DFT results

crystal  system  functional  Er displacement from the ideal lattice site [Å]
zinc oxide  Er replacing Zn (Er_Zn), net charge +1 e  r2SCAN  0.09